Calculated properties

We ran DFT (r2SCAN) on a neutral missing aluminum atom (site 3 of 3) in Ga₃Al₃P₄As₂ (P3m1, #156) (48-site supercell) and found that its average displacement of first-nearest-neighbor atoms away from the defect site is -0.076 Å and its maximum host-atom displacement is 0.114 Å.
We ran DFT (r2SCAN) on a neutral Rb vacancy in Rb2NbBr4I2 (I4/mmm) (36-atom cell) and found that its average displacement of first-nearest-neighbor atoms away from the defect site is 0.021 Å and its maximum host-atom displacement is 0.064 Å.
When a neutral gold-on-palladium antisite defect (site 1 of 2) in Pd₃Au (I4/mmm, #139) (32-site supercell) is calculated with DFT (r2SCAN), the average displacement of first-nearest-neighbor atoms away from the defect site is 0.016 Å and the maximum host-atom displacement is 0.019 Å.
We ran DFT (r2SCAN) on a neutral P vacancy in Al3N2P (I-4m2) (54-atom cell) and found that its average displacement of first-nearest-neighbor atoms away from the defect site is -0.221 Å and its maximum host-atom displacement is 0.353 Å.
When a neutral missing gallium atom (site 1 of 3) in Sr₂Au₃Ga₄Bi (P4̄m2, #115) (30-site supercell) is calculated with DFT (r2SCAN), the average displacement of first-nearest-neighbor atoms away from the defect site is 0.039 Å and the maximum host-atom displacement is 0.159 Å.
We ran DFT (r2SCAN) on a neutral missing aluminum atom (next to 6 Al, 4 Rh and 4 Ru) in RuRh₂NiAl₄ (P4mm, #99) (32-site supercell) and found that its average displacement of first-nearest-neighbor atoms away from the defect site is -0.021 Å and its maximum host-atom displacement is 0.072 Å.
When a neutral iron-on-cobalt antisite defect (next to 2 Co, 2 Fe, 2 Mn and 6 Ni) in MnFe₂Co₃Ni₆ (P2/m, #10) (24-site supercell) is calculated with DFT-PBEsol, the average displacement of first-nearest-neighbor atoms away from the defect site is 0.007 Å and the maximum host-atom displacement is 0.021 Å.
When a neutral cobalt-on-germanium antisite defect in Co₆AlGe (P4/mmm, #123) (32-site supercell) is calculated with DFT (r2SCAN), the average displacement of first-nearest-neighbor atoms away from the defect site is -0.007 Å and the maximum host-atom displacement is 0.041 Å.